Simulation summary

| Formula | System | Theory | Remark | Bulk-referenced ionization potential (average of the two surfaces) [eV] |
|---|---|---|---|---|
| a free-standing (001) film of 6 cation layers cut from tetragonal (P42/nmc) HfO2 | indexed on a 3.6 × 3.6 × 5.2 Å cell, at +3% biaxial strain, bare | one-shot HSE06 on r2SCAN+rVV10 orbitals and geometries | this method missed its lab check; it may have no barrier to the lower form; only metastable; the k-mesh can miss a band edge | 8.43 |